Computed values

Within r2SCAN meta-GGA, sulfur at the nitrogen position (site 8 of 8) in tetragonal ordered Sc₀.₆₂₅In₀.₃₇₅N (space group P4mm, no. 99) (6.25% S-doped) is found to have a mean dopant-site bond length (CN = 6) of 2.816 Å and a volumetric strain based on volume per atom of 9.802 %.

Aluminum at the lead position (site 1 of 2) in rhombohedral SnHfPb₂O₆ (space group R3, no. 146) (1 out of 6) was studied in r2SCAN meta-GGA, where its mean dopant-site bond length (CN = 6) equals 1.991 Å and its volumetric strain based on volume per atom equals -2.601 %.